Computed values

r2SCAN meta-GGA run on amorphous InGaZnO4 quenched at 270 K/ps, In atom (with a share of the trapped electrons; neighbours O at 2.05, 2.12, 2.17 and 2.18 Å; nearest metal In at 3.05 Å; 4.28 Å from the defect) at interstitial H (charge -1; as a hydroxyl; nearest metals Zn at 2.3 Å, In at 2.5 Å, In at 2.6 Å, In at 2.7 Å and In at 2.9 Å) (remark: such values missed their lab check, which had only other elements; a learned potential made the glass; metals trap two of the electrons, and in HSE06 such forms are almost never as stable as charge +1) finished: quadrupole coupling C_Q of ¹¹⁵In = 279 MHz, field-gradient asymmetry η = 0.46